Simulation summary

Within AM05, RuCo2 [P-3m1] is found to have an electronic density of states near the Fermi level (within about 0.2 eV) of 1.517 states/eV per atom, a ⟨vF⟩ of 3.115 10⁵ m/s, a DOS spin polarization near EF of -25.19 % and a largest single-site spin moment (m_max) of 1.495 μB.